DFT results

When Si at the Σ13 (510)[001] STGB in fcc Al (most stable interstitial site that displaces no host atom, one solute atom per 1.22 nm²) is calculated with DFT-r2SCAN (remark: this method missed its lab check), the solute segregation energy, referenced to a substitutional site in bulk Al (negative values favour segregation) is -0.30 eV.